Calculated properties

zincblende GaAs (F-43m), Ga monovacancy paired with a Te atom occupying an As lattice site, charge -2, atom: Te with 3 Ga at 2.63 Å, part of the defect | PBEsol ΔSCF on r²SCAN geometries (remark: such values missed their lab check, which had only other elements; one k-point can split like atoms by about 0.3 eV) | Te 3d core-level binding energy shift relative to substitutional Te on the As site in charge state +1: -1.07 eV